Computed values

aqueous reaction of the HF$_{2}$⁻ ion with Zr(OH)$_{3}$-NH$_{2}$ (a model cluster for the oxidised surface of zirconium nitride) that breaks the Zr–N bond, with 3 extra explicit water molecules and 1 M etchant, route where the new group first attaches to the metal
functional: ωB97M-V/C-PCM//B3LYP-D4
remark: this method missed its lab check; the metal has fewer neighbors than in many solids, so may react far more easily than its film; the metal may hold too few waters; ωB97M-V's barriers on metals are below measured ones
largest free energy barrier at 25 °C measured from the reactants or any preceding minimum: 56.5 kJ mol⁻¹
base-10 logarithm of the per-bond Eyring rate in s⁻¹ at 25 °C and an etchant concentration of 1 mol L⁻¹: 2.9

CO$_{2}$(a) → CO(a) + O(a) on the Rh(211) surface with a preadsorbed oxygen density of 15.0 atoms/nm², supercell area of 1.07 nm²
functional: optB88-vdW//rev-vdW-DF2
remark: the same calculation in rev-vdW-DF2 missed its lab check on clean surfaces' barriers; the surface itself rearranges; the barrier may be too high, as the path starts above the reactants' lowest state; the layer rearranges into a higher form than its reference, and a lower one may exist; the search may have missed a lower arrangement of the layer
transition-state energy relative to the adsorbed reactant: 2.67 eV